* w-boron nitride, neutral N_i center, in the nitrogen-rich limit, using a cell of 36 atoms: DFT (PBEsol) formation enthalpy 8.69 eV
* Ca4Te3Se (Pm-3m), Sr substituting for Ca (next to 2 Se and 4 Te), 1 in 16: DFT (PBEsol) cell length a 6.220 Å, ⟨dNN⟩ (dopant site, 6-fold coordination) 3.172 Å, per-atom volume change ΔV/V0 1.027 %
* trigonal ordered Ge1.5Si1.5C (P3m1, No. 156), Ga_Si center (site 2 of 3), 1-in-12 replacement: DFT (PBEsol) cell length a 3.422 Å, c-axis lattice parameter 12.18 Å, ⟨dNN⟩ (dopant site, 3-fold coordination) 2.123 Å, per-atom volume change ΔV/V0 1.522 %
* L12 TiZn3 (Pm-3m, No. 221), (111)-oriented surface, 4.5-Å-thick slab: revPBE surface energy γ 1.40 J m⁻²
* Zr3Si2 (P4/mbm), (100) surface, 3.6 Å film: r2SCAN meta-GGA (remark: doubtful: it includes the strain energy of another functional's geometry) surface energy γ 2.38 J m⁻²
* Al3N2As (P3m1), (11-20) surface, 6.5 Å film: DFT (PBE) IP 4.41 eV
* ferroelectric LiNbO3 (R3c): HSE06@PBE calculated Eg (direct) 5.512 eV; vs experiment: smallest direct gap 3.8 eV (single crystal, optical absorption)
* cubic indium(II) telluride (Fm-3m, No. 225), Cl_Te center, 1-in-16 replacement: DFT (PBE) substitutional energy -0.59 eV
* perovskite lanthanum rhodium oxide, (100)-oriented surface, 8.6-Å-thick slab: DFT-LDA surface energy γ 1.66 J m⁻²
* ScVC2 (R-3m): revPBE density of electronic states g(E) within roughly 0.4 eV on either side of the Fermi level 0.258 states/eV per atom
* L12-ordered PtFe3, (111)-oriented surface, 8.6-Å-thick slab: DFT (PBE) net magnetic moment μ 2.20 μB/atom
* cubic triiron aluminide (Fm-3m, No. 225), (110)-oriented surface, 8.0-Å-thick slab: DFT-LDA (remark: doubtful: it includes the strain energy of another functional's geometry) surface energy γ 2.86 J m⁻²
* cubic SrIr2 (Fd-3m, No. 227), neutral N_i center, in the strontium-rich limit, using a cell of 24 atoms: DFT-LDA (remark: doubtful: it includes the strain energy of another functional's geometry) formation enthalpy -1.31 eV
* CuPt-ordered GaAs0.5Sb0.5 (R3m, No. 160), (11-20)-oriented surface, 4.2-Å-thick slab: DFT-LDA (remark: doubtful: it includes the strain energy of another functional's geometry) surface energy γ 0.57 J m⁻²
* orthorhombic Si2CGe (Pmn21, No. 31), (100)-oriented surface, 6.8-Å-thick slab: DFT (PBEsol) EA 4.55 eV
* monoclinic Ge2BiSbSe5 (Cm, No. 8): DFT (PBEsol) (remark: doubtful: the gap is so narrow that the bands may be inverted) directionally averaged hole effective mass (harmonic mean) 0.273 m_e